Compound; System; Functional; Remark; Result
hydroxylated α-Al2O3(0001), with 15.3 bridging OH per nm²; reaction O-H* + WCl6 → O-WCl5* + HCl (first ligand exchange), 1.37 nm² cell; rev-vdW-DF2//r2SCAN+rVV10; "r2SCAN+rVV10 missed its lab check on barriers; a higher saddle may lie on the way; the saddle covers only a later part of the step"; "activation barrier from the start of the path 0.25 eV; TS energy relative to isolated reactants -0.62 eV"
α-cristobalite SiO₂(101) surface with a single-silanol density of 4.9 nm⁻²; "reaction O-Fe(iPr-amd)* + H2 → O-FeH* + HiPr-amd (co-reactant's ligand exchange; following O-H* + Fe(iPr-amd)2 → O-Fe(iPr-amd)* + HiPr-amd; the grafted Fe is bonded to one O and one OH of the surface; iPr-amd = N,N'-diisopropylacetamidinato), 1.63 nm² cell"; HSE06-D3(BJ)//r2SCAN+rVV10; "r2SCAN+rVV10 missed its lab check on barriers; a lower path may exist"; "Ea from the adsorbed state 0.71 eV; ETS relative to separated reactants 0.61 eV; reverse barrier from the adsorbed products 0.92 eV; overall energy barrier including desorption (largest rise from any state to a later one) 1.68 eV"
Si(100)-(2×1)-H with singly H-terminated dimer atoms; reaction Si-H* + VO(OiPr)3 → Si-VO(OiPr)2* + iPrOH (ligand exchange on a hydrogen-ended surface), 1.18 nm² cell; RPBE//r2SCAN+rVV10; "not checked against measurements; crowded by its periodic images"; "Ea from the adsorbed state 1.61 eV; ETS relative to separated reactants 2.01 eV; reverse barrier from the adsorbed products -0.03 eV; overall energy barrier including desorption (largest rise from any state to a later one) 2.04 eV"
amorphous Si₃N₄ slab bearing 4.3 NH₂ and 4.3 NH per square nanometer of surface; etch step (*N)2(*NH)Si(NH2) + HF(g) + H2O(g) → (*N)(*NH)SiF(NH2) + *NH + H2O(g) (HF breaking the Si-N back bond (to *N), with H2O as the proton's relay), at the Si that starts bonded to N at 1.71, N at 1.71, N at 1.81 and N at 1.85 Å, whose 1.81 Å bond breaks, 1.16 nm² cell; r2SCAN+rVV10; "this method missed its lab check on barriers; a lower path may exist; its edge-sharing tetrahedra may be unusually reactive; one patch of a glass that a learned potential made; one site of one small amorphous model; the surface is metastable, as it has a lower form"; "Ea (from the adsorbed state) 1.38 eV; TS energy relative to isolated reactants -0.37 eV; reverse barrier from the adsorbed products 1.44 eV"
Si₀.₅Ge₀.₅(100)-(2×1), with one F on each dimer atom; etch step (*Ge)(*Si)(*SiF)GeF + F(g) → (*Ge)(*Si)GeF2 + *SiF• (F• breaking the Ge-Si dimer bond, from the Ge side), at a site where one Ge atom starts bonded to F at 1.74, Si at 2.40, Si at 2.47, Ge at 2.44 Å, 1.22 nm² cell; r2SCAN+rVV10; "this method missed its lab check on barriers; a barrierless path may exist; a lower path may exist; any barrier to the etchant's arrival is left out; its electronic state is in doubt; one random arrangement of the alloy; semilocal DFT tends to lower or remove radicals' barriers; the saddle covers only a later part of the step"; "activation energy from the initial state 0.23 eV; transition state energy with respect to the separated reactants -2.83 eV"
monoclinic HfO₂(001) hydroxylated to 7.6 bridging OH/nm²; "reaction O-H* + O-SiH(NMe2)2* → (O)2SiH(NMe2)* + HNMe2 (later ligand exchange; following O-H* + SiH(NMe2)3 → O-SiH(NMe2)2* + HNMe2; the grafted Si is bonded to one O of the surface), 1.06 nm² cell"; rev-vdW-DF2//r2SCAN+rVV10; "r2SCAN+rVV10 missed its lab check on barriers; a higher saddle may lie on the way; a lower path may exist"; activation energy 0.82 eV
F/Ge(100)-(2×1) with F-Ge-Ge-F dimers; "etch step (*Ge)2GeF2 + H(g) → (*Ge)GeHF2 + *Ge• (H• breaking the Ge-Ge back bond; once the site has reacted with 1 F2), 1.28 nm² cell"; r2SCAN+rVV10; "this method missed its lab check on barriers; for an etchant aimed at that atom, though a free one may go elsewhere; no saddle was found; semilocal DFT tends to lower or remove radicals' barriers"; activation energy relative to the start of the reaction path 0.00 eV
fluorinated anatase TiO₂(001) carrying 4.7 atop F per square nanometre; etch step *TiF + *O + HF(g) + HF(g) → *TiF-F + *O-H + HF(g) (HF splitting its H-F bond over TiF and O, with a second HF as the proton's relay), 1.28 nm² cell; rev-vdW-DF2//r2SCAN+rVV10; "not checked against measurements; a higher saddle may lie on the way; the saddle covers only a later part of the step"; "Ea from the adsorbed state 0.48 eV; transition state energy with respect to the separated reactants -0.67 eV; overall barrier including desorption (largest rise from any state to a later one) 0.55 eV"
hydroxylated (010) surface of β-Ga₂O₃ with terminal and bridging OH densities of 5.8 and 5.8 nm⁻², respectively; reaction O-H* + Ga(NMe2)3 → O-Ga(NMe2)2* + HNMe2 (first ligand exchange), 1.37 nm² cell; RPBE//r2SCAN+rVV10; "r2SCAN+rVV10 missed its lab check on barriers; a higher saddle may lie on the way; the saddle covers only a later part of the step"; "activation energy from the start of the reaction path 0.56 eV; ETS relative to separated reactants 0.77 eV; overall energy barrier including desorption (largest rise from any state to a later one) 0.82 eV"
bare GaAs(001)-c(4×4)α; "reaction GaCl3(g) → GaCl2* + Cl* (dissociative adsorption; GaCl2 goes to the As atom and Cl to the Ga atom) at the two atoms of one dimer (bare Ga and bare As), the dimer is the middle one of its block, 1.28 nm² cell"; rev-vdW-DF2//r2SCAN+rVV10; r2SCAN+rVV10 missed its lab check on barriers; "Ea from the adsorbed state 0.37 eV; ETS relative to separated reactants -0.87 eV; reverse activation barrier Ea(rev) 0.06 eV"
fluorinated bixbyite In2O3(111), with 10.1 F per nm²; etch step HBr(g) → Br (on 1 In) + H (on 1 O) (HBr splitting its H-Br bond, starting over In and O), 1.78 nm² cell; r2SCAN+rVV10; "not checked against measurements; no saddle was found; the surface has many forms, and lower ones may exist"; activation energy from the initial state 0.00 eV
bare Ta(110) surface; reaction BH3 → BH2* + H* (dissociative adsorption), 1.23 nm² cell; r2SCAN+rVV10; this method missed its lab check on barriers; "Ea from the adsorbed state 0.09 eV; ETS relative to separated reactants -3.09 eV; reverse activation barrier Ea(rev) 0.62 eV"
hydroxylated monoclinic ZrO₂(1̄11) surface bearing 2.3 terminal OH, 2.3 bridging OH and 2.3 H₂O per nm²; "reaction O-H* + Si2Cl6 → O-Si(SiCl3)Cl2* + HCl (first ligand exchange; SiCl3 = trichlorosilyl), 1.33 nm² cell"; RPBE//r2SCAN+rVV10; "r2SCAN+rVV10 missed its lab check on barriers; a higher saddle may lie on the way; other bonds change too; the saddle covers only a later part of the step"; "activation barrier from the start of the path 0.38 eV; TS energy relative to isolated reactants 0.39 eV; overall energy barrier including desorption (largest rise from any state to a subsequent one) 0.39 eV"
Ge(001)-(2×1):H; "reaction GeH3SiH3(g) + H* → GeH3* + SiH4(g) (exchange with a surface group; the two bonds swap partners) at a surface Sn atom next to Ge, 2.56 nm² cell"; HSE06-D3(BJ)//r2SCAN+rVV10; not checked against measurements; "Ea from the adsorbed state 1.77 eV; ETS relative to separated reactants 1.24 eV; overall energy barrier including desorption (largest rise from any state to a later one) 1.77 eV"